With HSE06+D3, we obtain for K$_{2}$GeBr$_{6}$ in Fm$\bar{3}$m, No. 225 a net magnetic moment μ of 0.00 μB/atom.

Calculations on BaCd2Sb2 in P-3m1 with HSEsol yield a net magnetic moment μ of 0.00 μB/atom.

Calculations on Mn2Fe3Co8Si3 in Pm-3m with r2SCAN yield a net magnetic moment μ of 1.62 μB/atom.

With r²SCAN+D4, we obtain for PtTe in R$\bar{3}$m, No. 166 a net magnetic moment μ of 0.00 μB/atom.

Calculations on Li$_{2}$CaBi in Fm$\bar{3}$m, No. 225 with r2SCAN (remark: the magnetic order is undecided) yield a net magnetic moment μ of 0.23 μB/atom.

With r²SCAN+rVV10, we obtain for KVBr$_{3}$ in Pnma, No. 62 a net magnetic moment μ of 0.00 μB/atom.

Calculations on Cs$_{2}$TlNiO$_{4}$ in I$\bar{4}$, No. 82 with r²SCAN+U yield a net magnetic moment μ of 0.00 μB/atom.

Calculations on Li3Fe2PdF12 in P21/c with r²SCAN+U yield a net magnetic moment μ of 0.00 μB/atom.

Calculations on KBiHf$_{2}$O$_{6}$ in R3, No. 146 with r²SCAN+rVV10 yield a net magnetic moment μ of 0.00 μB/atom.

With r2SCAN, we obtain for Ti$_{2}$InC MAX phase a net magnetic moment μ of 0.00 μB/atom.

Calculations on sodium metaborate (NaBO$_{2}$) in Pa$\bar{3}$, No. 205 with PBE yield a net magnetic moment μ of 0.00 μB/atom.

With r2SCAN, we obtain for U$_{2}$Co$_{2}$Sn in Pbam, No. 55 a net magnetic moment μ of 0.66 μB/atom.

With r2SCAN, we obtain for VPt$_{6}$Be in Fm$\bar{3}$m, No. 225 a net magnetic moment μ of 0.09 μB/atom.

With rev-vdW-DF2, we obtain for Ge$_{4}$S$_{3}$Cl$_{2}$ in P$\bar{3}$m1, No. 164 a net magnetic moment μ of 0.00 μB/atom.

Calculations on NaMn$_{2}$AlTe$_{4}$ in I$\bar{4}$2m, No. 121 with r²SCAN+rVV10 yield a net magnetic moment μ of 0.00 μB/atom.

Calculations on In$_{6}$AlIrSiO$_{8}$ in F$\bar{4}$3m, No. 216 with PBE yield a net magnetic moment μ of 0.00 μB/atom.

With r2SCAN, we obtain for CoNiPt$_{5}$ in Amm2, No. 38 a net magnetic moment μ of 0.65 μB/atom.

With r²SCAN+rVV10, we obtain for Sr(OH)$_{2}$·2H$_{2}$O in C2, No. 5 a net magnetic moment μ of 0.00 μB/atom.

With PBE, we obtain for LiCaF$_{3}$ in Pnma, No. 62 a net magnetic moment μ of 0.00 μB/atom.

Calculations on MnFeVO$_{4}$ in Imma, No. 74 with r2SCAN yield a net magnetic moment μ of 0.29 μB/atom.

Calculations on K5AuP2 in P63/mmc with PBE yield a net magnetic moment μ of 0.00 μB/atom.

With r2SCAN, we obtain for TiNiSi-type LaPdSn a net magnetic moment μ of 0.00 μB/atom.

Calculations on cesium tetrachlorocadmate (Cs$_{2}$CdCl$_{4}$) in Fd$\bar{3}$m, No. 227 with PBE yield a net magnetic moment μ of 0.00 μB/atom.

With r²SCAN+rVV10, we obtain for Cs$_{3}$Al$_{4}$Rh$_{2}$F$_{21}$ in Cmcm, No. 63 a net magnetic moment μ of 0.00 μB/atom.